DFT results

1. wurtzite gallium mononitride (space group P63mc, No. 186), In_Ga-Mn_Ga, charge 0, spin 2, about Cs symmetry, nucleus: Ga with 4 N at 1.93 to 1.96 Å, 3.23 Å from the atom with the most spin, mean of 2 alike: r²SCAN on HSE06 geometries (remark: the isotropic part lacks core polarization; in a test radical the isotropic part was over 25% off the all-electron value) isotropic ⁶⁹Ga hyperfine coupling a 22.1 MHz, axial ⁶⁹Ga hyperfine coupling b (A∥ = a + 2b) 1.47 MHz